Computed values

DFT (PBE) predicts that O6Pb2SnZr (R3m) (uniaxial ε_[0001] = -2.25%, ε_⊥ = 0) (remark: doubtful) has a ΔE vs. the undeformed cell of 4.876 meV atom⁻¹. Vashishta (force field) predicts that O2Si (I4/mmm) (under uniaxial strain of -2% in the [100] direction) has a ΔE vs. the undeformed cell of 1.067 meV atom⁻¹ and a uniaxial stress (+ tensile, − compressive) of -0.883 GPa. DFT (PBE) predicts that Al2LuO6Y (P-3m1) ((0001)-plane biaxial strain: +1%) has a ΔE vs. the undeformed cell of 1.576 meV atom⁻¹ and an average in-plane normal stress (+ tensile, − compressive) of 2.239 GPa. PET-OMat-S (machine-learned potential) predicts that HfO4Ti (Pc) (under uniaxial strain of +1.5% in the [001] direction) has a ΔE vs. the undeformed cell of 2.267 meV atom⁻¹ and a uniaxial stress (+ tensile, − compressive) of 4.365 GPa.